{"compound": "hydrogen-terminated silicon (111) surface (one H per topmost atom) after uptake of 5.2 HF per square nanometer", "system": "recoil ejection of F from the surface, kick along the outward normal to the F atom, which has 1 F-Si bond to the surface and is outermost, 1.15 nm² cell at 0 K", "method": "r2SCAN molecular dynamics", "remark": "not checked against measurements", "estimated residual outward kinetic energy of F after escape, for a recoil energy of 8.741 eV [eV]": 0.15, "estimated residual outward kinetic energy of F after escape, for a recoil energy of 9.772 eV [eV]": 1.61}